With r2SCAN+rVV10, we obtain for Rb2TaCl4F2 (C2/m) a calculated min. direct gap of 1.41 eV and a calculated band gap with SOC of 1.34 eV.

Calculations on BaLa2Ge2S8 (Cc) with HSE yield a calculated min. direct gap of 3.49 eV and a calculated band gap with SOC of 3.41 eV.